First-principles data

the gas-phase dissociative ionization e⁻ + Sn(SH)2 → Sn(SH) + SH⁺ + 2 e⁻
functional: r2SCAN-D4//ωB97X-D3(BJ)
remark: not checked against measurements
thermochemical threshold energy at 0 K: 13.46 eV